## Ge3HS5Cl (No. 1)
HSE06 results
calculated bandgap energy: 4.1 eV

## LiScS2 (R-3m)
PBE results
calculated bandgap energy: 1.5 eV

## double perovskite Sr2YSbO6
r²SCANh results
calculated bandgap energy: 5.8 eV

## Ce3Ni2Si8 (No. 65)
PBE results
calculated bandgap energy: 0.0 eV

## AgPdF3 (I4/mcm)
r²SCAN results
calculated bandgap energy: 1.5 eV

## OsSi4As3P (No. 1)
HSE06 results
calculated bandgap energy: 2.0 eV

## BeSbF5 (P1)
r²SCAN+rVV10 results
calculated bandgap energy: 5.0 eV

## NaBiTe2 (R-3m)
HSE06 results
calculated bandgap energy: 1.6 eV